Calculated properties

1. B1 RbI: PBEsol bulk elastic modulus 11 GPa; vs expt.: bulk modulus = 10.5 GPa (rock-salt)